Compound	Space group	System	Functional	Remark	Density of states within about 0.2 eV of the Fermi energy [states/eV per atom]
Sr2NiCu	-	(10-10)-oriented film, about 7 Å thick (on the ordered crystal's own axes)	SCAN+rVV10	doubtful	0.726
rhombohedral V3Ru3Ga2 (11-20) surface	R3m, no. 160	8.4 Å film	DFT-r2SCAN	-	0.731